At the DFT-HSE06 level, ordered Ge0.375Si0.625 (R3m, rhombohedral) (under uniaxial strain of -0.8% in the [0001] direction) shows a theoretical bandgap energy of 1.01 eV.

At the evGW0@PBEsol level, Si2AsN3 (P21) shows a theoretical bandgap energy of 2.73 eV.

According to vdW-DF, ordered Sn0.5Si0.5P (I-42d, tetragonal) has a theoretical bandgap energy of 0.00 eV.

In the lab, AlN (adamantine, P63mc) shows a band gap of 6.2 eV (300 K). According to r²SCANh, AlN (Fm-3m) has a theoretical bandgap energy of 6.26 eV.

According to WC, V2Sn intermetallic (I4/mmm, tetragonal) (+1% biaxial strain parallel to (100)) has a theoretical bandgap energy of 0.00 eV.

According to revPBE0, Li3Nb2VCo3Al3 (Imm2, orthorhombic) has a theoretical bandgap energy of 1.55 eV.

At the DFT (LDA) level, the barium silver oxide BaAgO2 (Cmcm, orthorhombic) (in the unit cell of BaRhO2) shows a theoretical bandgap energy of 0.00 eV.

According to mTASK, Sn2As2Te5 (P-3m1, trigonal) has a theoretical bandgap energy of 0.26 eV.

At the PBEsol+DMFT level, TaWMoAs3 (R3) (on the lattice of TaWMoP3) shows a theoretical bandgap energy of 0.00 eV.

At the DFT-r2SCAN level, Cu2CoCrO4 (C2/m) (+2.4% biaxial strain in the (001) plane, other dimensions held) (remark: doubtful: the run may have ended in a false, metastable or unconverged electronic or spin state) shows a theoretical bandgap energy of 0.00 eV.

At the DFT-r2SCAN level, the titanium tantalum carbide TiTa2C3 (Immm, orthorhombic) shows a theoretical bandgap energy of 0.00 eV.

At the DFT-HSE06 level, the cesium gold oxide CsAuO2 (Cmcm, orthorhombic) shows a theoretical bandgap energy of 3.32 eV.

According to AM05, Ti3Ga (Cmcm) (on the lattice of Ti3Si) has a theoretical bandgap energy of 0.00 eV.

According to TASK, the hafnium platinum sulfide Hf2PtS6 (P-3m1, trigonal) (under uniaxial strain of -2% in the [11-20] direction) has a theoretical bandgap energy of 1.37 eV.

According to OFR2, MgLaY intermetallic (I4mm, tetragonal) has a theoretical bandgap energy of 0.00 eV.

According to DFT-HSE06, BaCaNi (P21/m) (-2% uniaxial strain along [100]) has a theoretical bandgap energy of 0.00 eV.